DFT results

We ran r2SCAN+rVV10 on HfCl4 over Mo(110) half covered by a (2×1) O adlayer in threefold hollows (non-dissociative adsorption, θ = 0.89 nm⁻²) (remark: at best metastable, as a reacted form is lower in r2SCAN+rVV10) and found that its length of the shortest adsorbate-to-surface Cl-Mo bond is 2.60 angstrom, its length of the shortest adsorbate-to-surface Hf-O bond is 2.16 angstrom and its largest change in hafnium-chlorine bond length on adsorption is 0.270 angstrom.